{"compound": "ordered Ba₀.₅Sr₀.₅ZnNF", "space_group": "P2₁/m", "system": "2 + 2 superlattice", "method": "DFT (PBE)", "ρ_calc [g/cm^3]": 5.585, "mean NN distance [angstrom]": 2.297, "unit cell dimension a [angstrom]": 7.574, "b-axis length [angstrom]": 3.780, "c [angstrom]": 8.762, "β angle of the conventional unit cell [deg]": 91.25}
{"compound": "FeCuNi2", "space_group": "P2/m", "method": "EAM (force field)", "volume [Å^3/atom]": 11.3}
{"compound": "CsLuScCAs", "space_group": "P4mm", "system": "1 + 1 superlattice", "method": "PET-OMAD-S (machine-learned potential)", "GH [GPa]": 10.08, "E_VRH [GPa]": 27.33, "c11 [GPa]": 67.66, "c12 [GPa]": 42.70, "c13 [GPa]": 13.73, "c33 [GPa]": 36.61}
{"compound": "GaSe", "system": "sheet, two layers, turned 180°, Se over Se", "method": "LAK", "VBM depth below vacuum [eV]": 5.87}
{"compound": "ordered Mo₀.₅W₀.₅N", "space_group": "P3m1", "system": "4 + 4 superlattice", "method": "LDA (VWN)", "electronic density of states near the Fermi level (within about 0.4 eV) [states/eV per atom]": 0.381}
{"compound": "WSeS", "space_group": "P3̄m1", "system": "2 + 2 superlattice", "method": "revPBE", "harmonic mean of the directional hole effective masses [m₀]": 0.730}
{"compound": "In₂GaAs₃", "space_group": "I4̄m2", "method": "DFT-LDA", "E_f [eV atom⁻¹]": -0.24}
{"compound": "In3AlAs2P2", "space_group": "Cm", "system": "2 + 2 superlattice", "method": "DFT (PBEsol)", "volume [Å^3/atom]": 25.3}
{"compound": "CsLu2CAs", "space_group": "P4mm", "method": "PET-OMAD-S (machine-learned potential)", "E_f [eV atom⁻¹]": -0.33}
{"compound": "Cu₄TiS₄", "space_group": "I4̄2m", "method": "PBE+rVV10L", "E_f [eV atom⁻¹]": -0.65}
{"compound": "MnFeW₂Si₄", "space_group": "Pmc2₁", "system": "2 + 2 superlattice", "method": "RPBE", "theoretical bandgap energy [eV]": 0.00}
{"compound": "MnCdAsI", "space_group": "P3m1", "method": "r2SCAN+rVV10", "remark": "doubtful: it includes the strain energy of another functional's geometry", "E_f [eV atom⁻¹]": -0.36}
{"compound": "ordered GeS₀.₂₅Se₀.₂₅Te₀.₅", "space_group": "Pm", "method": "DFT-LDA", "E_f [eV atom⁻¹]": -0.12}
{"compound": "ordered GaTe₀.₅Se₀.₅", "system": "ultrathin sheet, two layers, parallel, Te over Ga", "method": "DFT-LDA", "interlayer binding energy of the bilayer [J/m^2]": 0.183}
{"compound": "infinite-layer CaFeO₂", "space_group": "P4/mmm", "method": "revPBE", "remark": "doubtful: it includes the strain energy of another functional's geometry", "E_f [eV atom⁻¹]": -1.78}
{"compound": "ordered YTa₀.₅Nb₀.₅O₄", "space_group": "P4̄m2", "system": "1 + 1 superlattice", "method": "DFT (PBEsol)", "CBM effective mass [m₀]": 0.46}
{"compound": "InSe", "system": "ultrathin sheet, two layers, turned 180°, Se over In", "method": "PBE+D3(BJ)", "interlayer binding energy of the bilayer [J/m^2]": 0.293}
{"compound": "PbHgTe₂", "system": "ultrathin sheet, two layers, parallel, Te over Te", "method": "HSE06 hybrid DFT", "remark": "doubtful: the k-mesh, or the interpolation on it, may be too coarse", "VBM depth below vacuum [eV]": 5.26}
{"compound": "ZrTi₂VSi₄", "space_group": "Pmmm", "method": "r2SCAN+rVV10", "remark": "doubtful: it includes the strain energy of another functional's geometry", "E_f [eV atom⁻¹]": -0.46}
{"compound": "TaSiC2", "space_group": "P63mc", "method": "DFT (PBEsol)", "E_f [eV atom⁻¹]": 0.10}
{"compound": "SrBaHfZrO6", "space_group": "P4mm", "system": "1 + 1 superlattice", "method": "DFT (PBEsol)", "volume [Å^3/atom]": 14.2}
{"compound": "MnWSi₂", "space_group": "Amm2", "method": "DFT (PBEsol)", "unit cell dimension a [angstrom]": 3.971, "b-axis length [angstrom]": 3.012, "c [angstrom]": 8.663, "ρ_calc [g/cm^3]": 9.454, "mean NN distance [angstrom]": 2.391, "mean Mn–neighbor distance (7 nearest neighbors) [angstrom]": 2.481}
{"compound": "ScSbSeTe₂", "system": "ultrathin sheet, two layers, turned 180°, Se over a deeper Te", "method": "r2SCAN+rVV10", "remark": "doubtful", "VBM depth below vacuum [eV]": 5.99}
{"compound": "1T-HfS2", "space_group": "P-3m1", "method": "r2SCAN+rVV10", "volume [Å^3/atom]": 22.3}
{"compound": "H2Cd2O2BrCl", "space_group": "P3m1", "system": "3 + 3 superlattice", "method": "HSE06@PBE", "theoretical bandgap energy [eV]": 2.75}
{"compound": "ordered ZnSe₀.₂₅S₀.₂₅Te₀.₅", "space_group": "P3m1", "system": "2 + 2 superlattice", "method": "DFT (PBE)", "CBM effective mass [m₀]": 0.10}
{"compound": "ordered CdS₀.₅Te₀.₅", "space_group": "P4̄m2", "method": "DFT (PBEsol)", "E_f [eV atom⁻¹]": -0.46}
{"compound": "ZrWC", "space_group": "P3m1", "method": "DFT (PBEsol)", "E_f [eV atom⁻¹]": -0.39}
{"compound": "PdNiSiGe", "space_group": "P2₁", "system": "2 + 2 superlattice", "method": "MACE-MPA-0 (machine-learned potential)", "volume [Å^3/atom]": 14.3}
{"compound": "CaCdAsH", "space_group": "P4/mmm", "system": "2 + 2 superlattice", "method": "DFT (PBEsol)", "volume [Å^3/atom]": 19.5}
{"compound": "MoSSe", "system": "sheet, two layers, turned 180°, S over Se", "method": "DFT-LDA", "theoretical Eg (direct) [eV]": 1.042}
{"compound": "CdCl₂", "system": "ultrathin sheet, two layers, turned 180°, Cl over Cd", "method": "DFT-LDA", "EA [eV]": 4.33}